First-principles data

DFT (r2SCAN) run on Cd₂Ni [P4/mmm] finished: magnetic moment per atom = 0.00 μB per atom
DFT (r2SCAN) run on CrCuRbS₃ [Cmcm] finished: largest local moment = 2.72 μB, μ0M = 0.20 T, Fermi-level spin polarization magnitude = 78 %, energy by which FM order is favored over the best competing order = 2 meV per magnetic atom
DFT (r2SCAN) run on BeReB [Pnma] finished: formation energy from the elements = -0.35 eV/atom
DFT (r2SCAN) run on ScSr₂F₇ [P2₁/c] finished: density = 4.31 g/cm^3, formation energy with respect to competing phases = -28 meV/atom, cohesive energy of the solid = 5.65 eV/atom
r2SCAN+U run on VFeF₆ [P4/mmm] finished: magnetic moment per atom = 0.00 μB per atom
DFT (r2SCAN) run on Sr2Fe3As4 [Ibam] finished: formation energy from the elements = -0.65 eV/atom
DFT (r2SCAN) run on AlNiTi [Cmcm] finished: G = 86 GPa, Young's modulus E = 216 GPa
DFT (r2SCAN) run on GdTa4C5 [C2/m] finished: G = 184.9 GPa, Young's modulus E = 451 GPa